Calculated properties

r2SCAN meta-GGA predicts that AgPd8Te2 in Cm, #8 has a computed bandgap of 0.0 eV.
r2SCAN+rVV10 predicts that Ag(NH3)CN in Pbcm has a ΔE(VB1–VB2) of 0.02 eV.
r2SCAN meta-GGA gives Ga3Fe2 in P-3m1, #164 a reflectivity (450 nm) of 51 %, a reflectivity (550 nm) of 47 %, a reflectivity (633 nm) of 51 % and a reflectivity (650 nm) of 52 %.
r2SCAN shifted to the HSE06 gap gives K2LiCoH6 in P-3m1 an ordinary-ray index of refraction at a wavelength of 589 nm of 1.68 and a n_c(589 nm) of 1.73.
r2SCAN meta-GGA gives Bi2GaZr6 in P-62m, #189 an ε_1 at 633 nm of -1.7 and an imaginary part of the dielectric function at 633 nm of 23.
r2SCAN+U gives NiCs2SF6 in I4/mmm, #139 a m_e* (∥ ab) of 2.6 m_0 and a conduction-band effective mass along c of 42 m_0.
HSE06 hybrid DFT predicts that C30H28Cu2N6O12 in P-1, #2 has a max. abs. magnetic moment per Cu atom (within atomic spheres) of 0.72 μB.
r2SCAN+rVV10 gives Gd2SbI2 in P-3m1, #164 a Gd 5d contribution to N(E_F) in states per eV per Gd atom of 0.65, a Gd 4f contribution to N(E_F) in states per eV per Gd atom of 0.11, a Sb 5s contribution to N(E_F) in states per eV per Sb atom of 0.001, a Sb 5p contribution to N(E_F) in states per eV per Sb atom of 0.056 and an I 5p contribution to N(E_F) in states per eV per I atom of 0.047.